Within r2SCAN+rVV10, LaPt2(100) (Fd-3m)/HfN(100) (Fm-3m) is found to have a work of separation of 2.18 J/m², a shortest distance across of 2.25 Å and a contact potential of 1.87 eV.